DFT results

ωB97M-V//ωB97X-D3(BJ) gives the gas-phase dissociation Hf(CH2tBu)Cl3⁻ → HfCl3 + CH2tBu⁻ (remark: not checked against measurements) a 0 K dissociation energy of 4.01 eV.
r2SCAN+rVV10 predicts that the etch step *PtF2 + *F → PtF3(g) (the Pt is an adatom, and takes F from the terrace) on Pt(111) with its terrace covered by 3.7 F per nm² (periodic surface cell, 1.07 nm² in area) (remark: its electronic state is in doubt) has a platinum-fluorine distance in the transition-state geometry, for the bond that forms of 2.19 Å and a minimum possible magnitude of the TS imaginary frequency of 198 1/cm.
harmonic transition-state theory on r2SCAN+rVV10//rev-vdW-DF2 gives the reaction NH* + O* → OH* + N* on Sc/Si-terminated ScSi(010) (axes c < a < b) (remark: the same calculation in rev-vdW-DF2 missed its lab check on barriers; a lower minimum than the products' lies just after the saddle) a log10 of the backward rate constant in site⁻¹ s⁻¹ at 300 °C and unit coverages of 13.1.
HSE06 hybrid DFT predicts that Ba7Al13 in P-3m1 (r2SCAN structure) has a product of bulk resistivity and electron mean free path for current along a, with constant mean free path of 26.5 ×10⁻¹⁶ Ω m², a ρ₀λ product along c (constant mean free path approximation) of 87.2 ×10⁻¹⁶ Ω m² and a ρ_0λ from the directionally averaged conductivity in the constant-mean-free-path approximation of 34.5 ×10⁻¹⁶ Ω m².